formula & space group & system & expt. & method & remark & result \\
\hline
TiMoS$_{4}$ & #187 & substitutional antimony impurity at the titanium site (Sb$_\text{Ti}$), 1 in every 4 substituted & - & PBE+D3(BJ) & - & density of states within about 0.4 eV of the Fermi energy 0.262 states/eV per atom \\
WC-type niobium(III) nitride & - & (11$\bar{2}$0) face, 5.9 Å thick film & NbN (phase not stated): work function 3.92 eV & PBE & - & WF 3.57 eV \\
ordered In$_{0.8}$Al$_{0.1}$Ga$_{0.1}$P$_{0.6}$As$_{0.4}$ & #1 & - & - & PBE & - & average nearest-neighbor distance around Al (CN = 4) 2.465 Å \\
In$_{2}$AlN$_{3}$ & #156 & substitutional silicon impurity at the aluminum site (Si$_\text{Al}$), 1 in every 4 substituted & - & r²SCAN & - & ΔE$_{sub}$ 1.82 eV \\
Hg$_{2}$ZnS$_{2}$Se & #156 & - & - & PBE & - & min. optical phonon freq. at Γ (imag. as negative) 22.86 cm⁻¹ \\
KH$_{2}$N & #138 & (100) face, 7.4 Å thick film & - & PBEsol+D3 & doubtful: it includes the strain energy of another functional's geometry & surface energy σ 0.32 J/m² \\
CoPd & #166 & - & - & PBEsol & - & E$_{f}$ 0.11 eV/atom \\
scandium orthoaluminate & #12 & - & - & AM05 & - & CBM effective mass 1.32 m₀ \\
CoNiCu & #156 & substitutional lithium impurity at the copper site (Li$_\text{Cu}$), x_Li = 11.1% & - & vdW-DF-cx & - & density of states within about 0.4 eV of the Fermi energy 1.070 states/eV per atom; spin polarization near the Fermi level -61.66 %; total spin magnetic moment of the cell 18.7 μB; maximum local spin moment 1.576 μB \\
technetium & #225 & manganese on a lattice site (Mn$_\text{Tc}$), 1 in every 27 substituted & - & PBE & - & ΔE$_{sub}$ 0.22 eV \\
strontium lanthanum gallate & #107 & (100) face, 7.7 Å thick film & - & MACE-MPA-0 (machine-learned potential) & - & surface energy σ 0.95 J/m² \\
Zn$_{3}$GaBN$_{4}$ & #9 & - & - & PBEsol & - & E$_{f}$ -0.17 eV/atom \\